Calculated properties

r2SCAN on HSE06 geometries gives the vacancy–Mg complex (v<sub>C</sub>–Mg<sub>Si</sub>) in 4H-SiC in P6<sub>3</sub>mc (4H polytype, charge +1, spin 1/2, on the hexagonal site of Si and the quasi-cubic site of C, about C1 symmetry, nucleus: C with 4 Si at 1.88 to 1.89 Å, 2.91 Å from the atom with the most spin, the highest in isotropic coupling's size of 3 such) (remark: in a test radical the isotropic part was over 25% off the all-electron value) an A<sub>iso</sub>(¹³C) of 15.4 MHz and a dipolar part of the ¹³C hyperfine interaction, (A∥ − A<sub>iso</sub>)/2 of 6.19 MHz.